Computed values

Compound, Symmetry, Method, max. long-lived d moment (PM state) [μ_B], Highest instantaneous on-site magnetic moment of the d electrons [μ_B], m*/m_band
ruthenium aluminum silicide (Ru₂AlSi), "Fm-3m, no. 225", PBEsol+DMFT, 0.011, 1.376, 1.117